Computed values

Formula  Space group  Case  Functional  Remark  Result
barium tantalum niobium oxide (BaTa2Nb2O6)  P4/mmm, #123  -  anisotropic Eliashberg theory in r2SCAN  -  r2SCAN superconducting critical temperature from the anisotropic Eliashberg equations 0.0 K
CaICl  P3m1, #156  -  r²SCAN  -  heat of formation -2.27 eV atom⁻¹
Na2BaUOS4  P4/m  -  r²SCAN  -  high-frequency dielectric constant ε_∞ 6.16; lowest optical phonon frequency -23 1/cm; ω_max(Γ) with LO–TO splitting 645 1/cm
CsNb2O5F  Cc  -  DD-r2SCANH with spin-orbit coupling  -  DD-r²SCANH direct–fundamental gap difference E_g,dir − E_g 0.20 eV
CeCo2B2C  I4/mmm, #139  -  r²SCAN  -  heat of formation -0.41 eV atom⁻¹
calcium lead sulfide (Ca3PbS4)  R-3m, #166  -  HSE06  -  volume per atom 24.1 Å^3/atom
MgSnF4  P-1  -  HSE06  -  computed minimum direct energy gap 4.69 eV
InOI  Pca21, #29  -  r2SCAN, averaged at 300 K  -  ⟨m_h*⟩ 1.36 m₀
Ge2Br  P-3m1, #164  -  vdW-DF-cx  -  volume per atom 27.6 Å^3/atom
scandium nickel carbide (Sc3NiC4)  Immm, #71  wavelength: 550, thickness: 10  r²SCAN  -  chroma 7; flat-surface absorptance averaged over the solar spectrum 52 %; T_vis (10 nm film) 45 %; width of the hyperbolic energy window 0.23 eV
NaSbSe2  Cc, #9  -  r2SCAN+rVV10  -  volume per atom 27.2 Å^3/atom
YHTe  P-6m2, #187  temperature: 300, bands: hse06, carriers: holes, doping: 19  AMSET (r2SCAN's bands fitted to HSE06's, with spin-orbit coupling)  -  AMSET-calculated hole mobility μ_h at 300 K 379 cm² V⁻¹ s⁻¹; hole mobility μ_h at 300 K along the second-highest-mobility axis (AMSET) 525 cm² V⁻¹ s⁻¹; relative contribution of polar optical phonons to hole scattering in the pure crystal at 300 K 99 %; Fröhlich scattering rate for holes in the pristine material at 300 K 20.3 per ps; hole mobility at p = 10¹⁹ cm⁻³ and 300 K (AMSET) 273 cm² V⁻¹ s⁻¹; p-type conductivity at p = 10¹⁹ cm⁻³ and 300 K (AMSET) 438 S/cm
BaNH  I4mm  -  PBEsol  -  magnetization M 0.00 μB per atom
beta-CsCl (100) surface  -  -  r2SCAN+rVV10  -  γ_surf 0.16 J m⁻²
Ba2Sr2Ti3GeO12  Pn-3m  -  r²SCAN  without LO-TO splitting  highest optical phonon frequency at Γ 793 1/cm
Zn5Se4I2  P-4m2, #115  -  HSE06 with spin-orbit coupling  -  HSE06 direct–fundamental gap difference including SOC 0.00 eV; spin–orbit lowering of the HSE06 gap E_g 0.23 eV